Mg-Ta-Ni compound MgTaNi2 [P4/mmm, tetragonal]; DFT-r2SCAN; density of states within about 0.4 eV of the Fermi level 0.604 states/eV per atom
lanthanum gallium germanide LaGa2Ge2 [P-3m1, trigonal]; DFT-HSE06; density of states within about 0.4 eV of the Fermi level 0.274 states/eV per atom